{"formula": "ZrMoO4F2", "sg": "Pmmm", "xc": "r2SCAN meta-GGA", "DOS within ~0.2 eV of EF [states/eV per atom]": 0.191}
{"formula": "Ti6InPb", "sg": "P-6m2", "xc": "DFT-LDA", "cell parameter a [Å]": 5.791, "length of lattice vector c [Å]": 4.693, "density [g cm⁻³]": 7.423, "average distance from each atom to its closest neighbor [Å]": 2.848, "minimum first-shell distance around In [Å]": 2.896, "largest In–ligand distance in the first coordination shell [Å]": 2.900}